Calculated properties

monoclinic KOsOBr4 (C2/m, monoclinic), uniaxially strained by -1.6% along [001]; vdW-DF-cx; computed band-gap energy: 0.00 eV
CaInAlSe4 (I-4), +1% biaxial strain in the (100) plane; GGA-PBEsol; computed band-gap energy: 2.30 eV
monoclinic Ge3Si4 (C2/m, monoclinic), at the lattice parameters of Pt3Si4; HSE; computed band-gap energy: 0.00 eV
Nb4Al (Fmmm); SCAN+rVV10; computed band-gap energy: 0.00 eV
monoclinic Mo4Se2TeS5 (Cm, monoclinic); rVV10; computed band-gap energy: 0.00 eV
orthorhombic Zr3TiSe8 (Cmmm, orthorhombic), uniaxially strained by +1.5% along [010]; sX-LDA; computed band-gap energy: 0.23 eV
tetragonal LuGaH4F2 (I4/mmm, tetragonal); B3PW91; computed band-gap energy: 3.59 eV
InGe2Te3 (Immm), +3% biaxial strain in the (001) plane; r²SCAN; computed band-gap energy: 0.00 eV